crystal & space group & case & functional & remark & result \\
\hline
CH3C on N-terminated ε-TaN(10-11) & - & - & rev-vdW-DF2 & - & d_min(C–Ta), adsorbate C to surface Ta 2.19 Å; C–C bond distance in the adsorbate 1.52 Å; max. C-H bond length (adsorbate) 1.11 Å \\
the reaction HCN* → CN* + H* on Ru(0001) & - & - & rev-vdW-DF2 & - & d(C–H) at the transition state for the bond being cleaved 1.47 Å; imaginary frequency of the transition state (magnitude, rigid slab) 791 1/cm; Bader charge on the adsorbate in the transition state (net) -0.71 e; zero-point vibrational energy correction to the forward reaction barrier -0.15 eV \\
gas-phase dissociative electron attachment e⁻ + InMe2(NC4H8) → InMe2 + NC4H8⁻ & - & ligand: pyrrolidino & PBE0-D3(BJ)//ωB97X-D3(BJ) & not checked against measurements & 0 K thermochemical threshold energy 2.06 eV \\
amorphous In-Ga-Zn oxide (In:Ga:Zn = 4:1:1) & - & O atom (bonded to 3 In and 1 Zn at 2.03 to 2.33 Å), defect-free, quenched sample 4 & r2SCAN with semicore states & such values missed their lab check; a learned potential made the glass & nuclear quadrupole coupling constant C_Q of ¹⁷O 1.93 MHz \\
ordered Hf0.5Zr0.5O2 & Pc & Si_Hf defect, an ordered alloy, in its lowest form at each charge & HSE06 & the supercell may bias an open shell's anisotropy; not checked against measurements & lowest principal value of the force dipole tensor at defect charge q = -1, Fermi level at the top of the valence band (positive when it dilates the crystal) 2.5 eV; middle eigenvalue of the elastic dipole tensor, charge state -1, E_F at the valence band maximum (positive for lattice expansion) 4.3 eV; largest principal value of the elastic dipole tensor in charge state -1 with the Fermi level at the VBM (positive for lattice expansion) 6.9 eV \\
diffusion of the Si self-interstitial along the coincidence interface of tetragonal MoSi2(110) with Ti(0001) & - & matched at 4:9 surface cells, rotated by 0.1°, Ti strained by 2.8% and 2.5% & r²SCAN & this method missed its lab check; an idealized interface; metastable, as the host can rebuild around the defect; the defect probably lies lower away from the interface & segregation energy referenced to the identical defect in bulk MoSi2 (negative values favor segregation) -5.07 eV \\
H atom elimination from CoHF upon gas-phase electron capture to leave the CoF⁻ anion & - & - & B2GP-PLYP-D3(BJ)//ωB97X-D3(BJ) & not checked against measurements & 0 K thermochemical threshold energy 1.50 eV \\
ScOsB2 & Pnma & r2SCAN structure, axes b < a < c & r2SCAN+SOC + Boltzmann transport with a constant mean free path & the same calculation in r2SCAN missed its lab check & Hall carrier concentration n_H at 295 K (from the magnitude of the mean R_H) 1.87 ×10²² cm⁻³; 295 K Hall mobility per nm of MFP 0.825 cm² V⁻¹ s⁻¹ \\
gaseous SiH(NEt2)2 & - & name: bis(diethylamido)hydridosilicon & ωB97X-D3(BJ) & - & net Hirshfeld charge on the Si atom 0.25 e; Hirshfeld charge of the lone H atom attached to the central Si atom -0.09 e; least positive Hirshfeld charge on one diethylamido ligand -0.10 e; most positive Hirshfeld charge on one diethylamido ligand -0.06 e; Hirshfeld spin population on the Si atom 0.66; Hirshfeld spin on the terminal H bound directly to the central Si 0.08 \\
Si-C cleavage by OH⁻(aq) in SiF3-CH(SiH3)2 (cluster model for SiC or SiCO) & - & 3 further explicit waters, etchant at 1 mol/L, associative path & LC-ωPBE-D3(BJ)/SMD//B3LYP-D4 & this method missed its lab check & Gibbs free energy barrier at 25 °C (largest rise from the reactants or any preceding minimum) 137.9 kJ mol⁻¹; log10 of the Eyring rate constant per bond (s⁻¹) at 25 °C and 1 M etchant -11.4 \\
stack of α-In2Se3-type Ga2Se3 (fourfold side up), α-In2Se3-type Ga2Se3 (fourfold side down) and α-In2Se3-type Ga2Se3 (fourfold side down) (bottom to top) in AcBbA BaAcB AbBcA stacking & - & sites lettered from the bottom, anions in capitals & r2SCAN+rVV10 & not checked against measurements & lattice constant (fixed at the monolayer value) 3.776 Å; magnitude of the electrostatic potential step across a lone α-In2Se3-type Ga2Se3 layer on this lattice 1.285 V \\
H-terminated GaN(0001) apart from the reaction site & - & reaction OH* + H* → O* + H2(g) (elimination from an adsorbed fragment; the group's H leaves with the other site's H) at two neighbouring top atoms (Ga-OH and Ga-H), H on three top atoms in four, 1.05 nm² cell & rev-vdW-DF2//r2SCAN+rVV10 & not checked against measurements; the surface rearranged as it relaxed & E_a 1.35 eV; E_b,rev referenced to the adsorbed products 0.34 eV \\